{"compound": "orthorhombic Al2In2N2PAs", "space_group": "Pmm2, orthorhombic", "system": "-1% biaxial strain in the (100) plane", "method": "MACE-MPA-0 (machine-learned potential)", "remark": "doubtful: it relaxed to a cell whose proportions differ from the given one's by over 8%; without LO-TO splitting", "highest Γ-point phonon frequency [cm^-1]": 645}
{"compound": "tetragonal Sr4Sb2O", "space_group": "I4mm, tetragonal", "system": "-1% uniaxial strain along [001]", "method": "GGA-PBEsol", "remark": "without LO-TO splitting", "highest Γ-point phonon frequency [cm^-1]": 294}